According to PBE, monoclinic As4CoTi6 (C2/m) has a length of lattice vector a of 14.41 angstrom, a unit-cell parameter b of 3.560 angstrom, a c-axis lattice parameter of 13.79 angstrom and a lattice parameter β (conventional cell) of 102.9 °.